Computed values

According to r²SCAN+rVV10, LiAgS [Fddd] has a magnetic moment of 0.00 μB per atom.
At the DFT-r2SCAN level, USc3N4 [I4/mmm, no. 139] shows a magnetic moment of 0.00 μB per atom.
At the DFT-r2SCAN level, HfLuHO3 [Pc, no. 7] shows a magnetic moment of 0.00 μB per atom.
According to DFT-r2SCAN, Co2LiS2 [P-4m2, no. 115] (remark: the magnetic order is undecided) has a magnetic moment of 0.00 μB per atom.
At the r²SCAN+rVV10 level, Fe2RbF6 [Fd-3m, no. 227] shows a magnetic moment of 0.00 μB per atom.
At the r²SCAN+U level, Co3LiO6 [C2/m, no. 12] shows a magnetic moment of 0.00 μB per atom.
At the r²SCAN+D4 level, TiAsI3Cl4 [P6_3mc, no. 186] shows a magnetic moment of 0.00 μB per atom.
At the DFT-PBE level, high-temperature cubic barium sulfate shows a magnetic moment of 0.00 μB per atom.
At the DFT-r2SCAN level, LiScBeP2 [P3m1] shows a magnetic moment of 0.00 μB per atom.
At the DFT-r2SCAN level, FeMn3Zr2 [P6_3/mmc, no. 194] shows a magnetic moment of 0.72 μB per atom.
At the DFT-r2SCAN level, VNbO4 [I4_1md, no. 109] shows a magnetic moment of 0.33 μB per atom.
At the DFT-r2SCAN level, ZrSrBaO4 [C2/m, no. 12] shows a magnetic moment of 0.00 μB per atom.
According to DFT-r2SCAN, Ga2Ir3La [P6/mmm, no. 191] has a magnetic moment of 0.00 μB per atom.
At the r²SCAN+rVV10 level, Mn4KAsTe3 [Amm2, no. 38] shows a magnetic moment of 0.00 μB per atom.
At the DFT-PBE level, Bi2Hg2PdMg [F222, no. 22] shows a magnetic moment of 0.00 μB per atom.
At the r²SCAN+U+rVV10 level, titanium tribromide (TiBr3) [P-1, no. 2] (remark: the magnetic order is undecided) shows a magnetic moment of 0.25 μB per atom.
At the DFT-r2SCAN level, La2RhSi3 [P6/mmm] shows a magnetic moment of 0.00 μB per atom.
According to DFT-r2SCAN, Nd2PdO4 [I4/mmm] (remark: 4f moments left out) has a magnetic moment of 0.00 μB per atom.
At the DFT-PBE level, OsSmSi3 [I4mm, no. 107] (remark: 4f moments left out) shows a magnetic moment of 0.00 μB per atom.
According to DFT-r2SCAN, Sc5Rb4S10 [C2/m, no. 12] has a magnetic moment of 0.00 μB per atom.
At the DFT-PBE level, Y2Se3 [R-3m] shows a magnetic moment of 0.00 μB per atom.
At the r²SCAN+U+rVV10 level, VCa4O5 [R-3m, no. 166] shows a magnetic moment of 0.00 μB per atom.
At the r²SCAN+rVV10 level, KLiN2O6 [R-3, no. 148] shows a magnetic moment of 0.00 μB per atom.
According to DFT-HSE06, GaBaSiH [P3m1, no. 156] has a magnetic moment of 0.00 μB per atom.
At the r²SCAN+rVV10 level, Cd3AsAt3 [P3m1, no. 156] shows a magnetic moment of 0.00 μB per atom.
According to DFT-r2SCAN, V2SrH6 [Fd-3m, no. 227] has a magnetic moment of 0.00 μB per atom.
At the optB86b-vdW level, GaI2Br [C2/m, no. 12] shows a magnetic moment of 0.00 μB per atom.
According to r²SCAN+rVV10, RuLi2F6 [P4_2/mnm, no. 136] has a magnetic moment of 0.00 μB per atom.
According to PBE0, HfCaF6 [Fm-3m, no. 225] has a magnetic moment of 0.00 μB per atom.
According to DFT-PBE, Cd2CoZr6 [P-62m, no. 189] has a magnetic moment of 0.00 μB per atom.
According to r²SCAN+U, thortveitite-type chromium(II) diphosphate has a magnetic moment of 0.00 μB per atom.
At the DFT-r2SCAN level, Pt2Co5V [Amm2, no. 38] shows a magnetic moment of 0.91 μB per atom.